Computed values

Within B2GP-PLYP-D3(BJ)//ωB97X-D3(BJ), gas-phase VOF2 fragmenting into VF2 and atomic oxygen (remark: not checked against measurements) is found to have a bond dissociation energy at 0 K of 6.08 eV. Within B2GP-PLYP-D3(BJ)//ωB97X-D3(BJ), the gas-phase dissociation BMe2(iPr) → BMe(iPr) + CH3 (remark: not checked against measurements) is found to have a bond dissociation energy at 0 K of 4.32 eV. the gas-phase dissociation RhCp(thf) → Rh(thf) + Cp (thf: tetrahydrofuran) was studied in r2SCAN-D4//ωB97X-D3(BJ) (remark: not checked against measurements; a ground state's spin is unsure), where its bond dissociation energy at 0 K equals 3.62 eV. the gas-phase dissociation IrOCl4 → IrOCl3 + Cl was studied in PBE0-D3(BJ)//ωB97X-D3(BJ) (remark: not checked against measurements), where its bond dissociation energy at 0 K equals 1.51 eV. Within B2GP-PLYP-D3(BJ)//ωB97X-D3(BJ), the gas-phase dissociation Ir(Me-amd)(CO)2 → Ir(CO)2 + Me-amd (Me-amd: N,N'-dimethylacetamidinato) (remark: not checked against measurements) is found to have a bond dissociation energy at 0 K of 4.67 eV. the gas-phase dissociation CHF2OCH3 → CH3OCF2 + H (parent molecule: difluoromethyl methyl ether) was studied in r2SCAN-D4//ωB97X-D3(BJ) (remark: not checked against measurements), where its bond dissociation energy at 0 K equals 4.15 eV. Within ωB97M-V//ωB97X-D3(BJ), the gas-phase dissociation Ru(allyl)Br(CO)2 → Ru(allyl)(CO)2 + Br (remark: not checked against measurements) is found to have a bond dissociation energy at 0 K of 2.52 eV. the gas-phase dissociation Se(OMe)2 → Se(OMe) + OCH3 was studied in ωB97M-V//ωB97X-D3(BJ) (remark: not checked against measurements), where its bond dissociation energy at 0 K equals 2.36 eV. the gas-phase dissociation Mg(vinyl)Cl → Mg(vinyl) + Cl was studied in CCSD(T)//ωB97X-D3(BJ) (remark: not checked against measurements), where its bond dissociation energy at 0 K equals 4.90 eV. Within CCSD(T)//ωB97X-D3(BJ), the gas-phase dissociation SiCl4 → SiCl3 + Cl (remark: not checked against measurements) is found to have a bond dissociation energy at 0 K of 4.69 eV. the gas-phase dissociation Ti(NMe2)2(OH) → Ti(NMe2)(OH) + NMe2 was studied in PBE0-D3(BJ)//ωB97X-D3(BJ) (remark: not checked against measurements), where its bond dissociation energy at 0 K equals 3.44 eV. Within PBE0-D3(BJ)//ωB97X-D3(BJ), the gas-phase dissociation CH2FCHF2 → CH2FCF2 + H (parent molecule: 1,1,2-trifluoroethane) (remark: not checked against measurements) is found to have a bond dissociation energy at 0 K of 4.09 eV.